PBEsol+DMFT at 600 K with no U on the anions, paramagnetic run on MnTcI6 (space group P312), double counting: following, kelvin: 600 finished: paramagnet's gap by DMFT = 1.1 eV, paramagnet's largest lasting local moment along one axis by DMFT = 4.8 μB, largest instantaneous local moment along one axis by DMFT = 4.80 μB
r2SCAN run on orthorhombic perovskite NaOsO3, spin-restricted finished: energy of formation = -1.4 eV/atom
r2SCAN run on V7O3 (space group C2/m) finished: largest atomic moment = 1.17 μB, magnetisation = 0.00 T, size of the spin polarisation at Fermi level = 0.0 %, lead of parallel spins over the best other order = -32 meV per magnetic atom
HSE06 run on Ca(BH4)2 (space group P-4m2) finished: theoretical least direct gap = 5.64 eV
r2SCAN run on TiVB3 (space group Cmcm) finished: volume = 9 Å³/atom
r2SCAN run on RbTlPb2Se6 (space group P1) finished: density = 5.78 g/cm³, cohesive energy = 2.79 eV/atom
r2SCAN+rVV10 run on PaO2Cl (space group Cmcm) finished: density = 6.35 g/cm³, cohesive energy = 6.88 eV/atom
r2SCAN+D3 run on H4P2O3Cl2 (space group P1) finished: volume = 16 Å³/atom